[r2SCAN with half a core hole] amorphous Ga-Zn oxide (Ga:Zn = 5:1), O atom (neighbours Ga at 1.82 Å (which has 4 O), Ga at 1.83 Å (4 O), Zn at 2.11 Å (5 O); 2.65 Å from the defect) at an O vacancy (charge +2; the missing O was bonded to 3 Ga; nearest metals Ga at 2.3 Å, Ga at 2.3 Å, Ga at 2.6 Å, Ga at 2.8 Å and Ga at 3.5 Å) (remark: such values missed their lab check; a learned potential made the glass): shift in the O K-edge absorption threshold with respect to the same atom without the defect = -0.66 eV, E_centroid(with defect) − E_centroid(without defect) for the same atom's O K-edge absorption = 0.08 eV
[r2SCAN with a full core hole] a-GaZnO (Ga:Zn = 1:5), O atom (neighbours Zn at 1.93 Å (which has 4 O), Zn at 1.95 Å (3 O), Ga at 1.96 Å (4 O), Zn at 1.97 Å (4 O); 2.86 Å from the defect) at an O vacancy (charge +2; the missing O was bonded to 4 Zn; nearest metals Zn at 2.4 Å, Zn at 2.5 Å, Zn at 2.5 Å, Zn at 2.7 Å and Zn at 3.6 Å) (remark: such values missed their lab check; a learned potential made the glass): shift in the O K-edge absorption threshold with respect to the same atom without the defect = -0.20 eV, E_centroid(with defect) − E_centroid(without defect) for the same atom's O K-edge absorption = 0.04 eV